First-principles data

cubic rubidium trifluorozincate; PET-MAD-S 1.6 (machine-learned potential); average lattice thermal conductivity at 300 K: 3.591 W/m-K; directionally averaged lattice thermal conductivity at 300 K without isotope scattering: 3.612 W/m-K
K₂NaBi in F4̄3m; r2SCAN meta-GGA; average lattice thermal conductivity at 300 K: 0.534 W/m-K; directionally averaged lattice thermal conductivity at 300 K without isotope scattering: 0.535 W/m-K